Computed values

Formula, System, Method, Remark, Energy of the adsorbed products relative to the separated reactants [eV]
bare ruthenium(0001), "reaction Ru(chd)(CO)3 → Ru(chd)(CO)2* + CO* (Ru(chd)(CO)3 = tricarbonyl(1,3-cyclohexadiene)ruthenium) at a full inhibitor layer of bis(dimethylamino)dimethylsilane (bound by SiMe2(NMe2)2 → SiC6H17N2* + ½ H2; 1.9 per nm²), supercell area of 1.57 nm²", optB88-vdW//r²SCAN+rVV10, "not checked against measurements; the inhibitors move aside, over an unknown barrier", -2.33